Simulation summary

Compound, Case, Functional, Remark, Result
"octafluorocyclobutane adsorbed on fluorinated anatase TiO2(101), with 5.2 terminal F and 5.2 bridging F per nm²", "molecular adsorption, coverage 0.86 nm⁻²", RPBE-D3//r²SCAN+rVV10, not checked against measurements, adsorption energy (negative if bound) -0.17 eV
MoI₄ adsorbed on Mo(110) already carrying 5.3 I adatoms per square nanometre, slab area 1.12 × 10⁻¹⁴ cm² per cell, r²SCAN+rVV10//rev-vdW-DF2, the same calculation in rev-vdW-DF2 missed its lab check on clean surfaces; an adsorbed state may be short-lived, adsorption energy (negative if bound) -0.69 eV
adsorbed AsH₃ on clean In₀.₅Ga₀.₅As(110), "molecular adsorption, coverage 0.69 nm⁻²", rev-vdW-DF2//r²SCAN+rVV10, the same calculation in r2SCAN+rVV10 missed its lab check; the alloy is an ordered stand-in, adsorption energy (negative if bound) -0.48 eV
C5H6 on the Al-terminated NiAl(100) surface, -, optB88-vdW//rev-vdW-DF2, the same calculation in rev-vdW-DF2 missed its lab check, adsorption energy (negative if bound) -2.77 eV; formation energy (against CH4(g) and H2(g)) 3.20 eV
HfCp(NMe2)3 adsorbed on bare wurtzite ZnO(10-10), "coverage 0.54 per nm², intact", r²SCAN+rVV10, "not checked against measurements; partly dissociated, with a bond stretched by over 18%", adsorption energy (negative if bound) -3.02 eV
"GaMe3 adsorbed on 4H-SiC(000-1), with one H on each top C atom", "molecular adsorption, coverage 1.02 nm⁻²", HSE06-D3//r²SCAN+rVV10, not checked against measurements, adsorption energy (negative if bound) -0.59 eV
Ti(N(CH3)2)2Cl2 adsorbed on Al-terminated Al3Ti(110) precovered with 2.9 N(CH3)2 per nm², slab area 1.4 × 10⁻¹⁴ cm² per cell, r²SCAN+rVV10//rev-vdW-DF2, "the same calculation in rev-vdW-DF2 missed its lab check on clean surfaces; the layer rearranges into a higher form than its reference, and a lower one may exist", adsorption energy (negative if bound) -0.80 eV; change in adsorption energy from the clean surface (positive if weaker) 1.50 eV
WCl₅ + bare rutile SnO₂(110) system, "molecular adsorption, coverage 0.78 nm⁻²", RPBE-D3//r²SCAN+rVV10, "not checked against measurements; the gap nearly closes, so it's sensitive to the cell and method; depends on the slab's thickness; at best metastable, as a reacted form is lower in r2SCAN+rVV10", adsorption energy (negative if bound) -2.14 eV